Computed values

Task: estimate the HSE result for rhombohedral F6 Mo1 Sb1 (R-3) (remark: doubtful: it relaxed to a cell whose proportions differ from the given one's by over 8%).
Answer: ΔE_f -2.41 eV/atom

Task: estimate the r²SCAN result for orthorhombic Nb2 Pt1 Zr3 (Cmmm).
Answer: density ρ 9.270 g/cm3, mean nearest-neighbour distance 2.904 Å, unit cell dimension a 4.736 Å, lattice parameter b 14.24 Å, lattice parameter c 3.477 Å and Zr-site bond distance averaged over the first neighbor shell 3.098 Å

Q: What does rev-vdW-DF2 give for trigonal Ge1 S7 Sb4 (P-3m1) ((0001)-plane biaxial strain: -0.75%)?
A: The volume per atom is 23.3 A^3/atom.

Task: estimate the r²SCAN result for orthorhombic Ge1 Ni8 Si1 Y2 (Immm) ((001)-plane biaxial strain: +1%).
Answer: calculated VBM–CBM gap 0.00 eV

Q: What does PET-MAD-S 1.6 (machine-learned potential) give for Te2Se (P-3m1) (remark: doubtful: it includes the strain energy of another functional's geometry)?
A: The ΔE relative to P63mc is 43.13 meV atom⁻¹.

Task: estimate the r²SCAN result for monoclinic C3 Ti2 Zr2 (C2/m).
Answer: unit cell dimension a 10.86 Å, lattice parameter b 3.258 Å, lattice parameter c 5.481 Å, density ρ 5.553 g/cm3, mean nearest-neighbour distance 2.178 Å and cell angle beta (conventional cell) 104.4 °

Q: What does GGA-PBEsol give for tetragonal Ca3 Ga2 O6 (I4/mmm)?
A: The elastic tensor component C13 is 67.75 GPa, the elastic tensor component C33 is 236.2 GPa, the elastic tensor component C44 is 55.96 GPa and the Poisson's ratio ν_H in the Hill approximation is 0.353.

Q: What does LDA+SOC give for tetragonal Pd2 Pt1 Yb1 (P4/mmm) ((001)-plane biaxial strain: -0.8%)?
A: The volume per atom is 15.8 A^3/atom.

Task: estimate the GGA-PBEsol result for orthorhombic Mg1 S2 Sr1 (Pmmn).
Answer: incompressibility 56 GPa

Q: What does HSE06+D3 give for C6H3Cl3 (C2/c) (at 1 GPa)?
A: The calculated VBM–CBM gap is 4.59 eV.

Task: estimate the HSE result for rhombohedral Al3 As1 In2 P4 (R3m).
Answer: calculated VBM–CBM gap 1.46 eV

Task: estimate the LAK result for orthorhombic Au2 Cs1 Rb1 S1 Se1 (Amm2).
Answer: calculated VBM–CBM gap 1.86 eV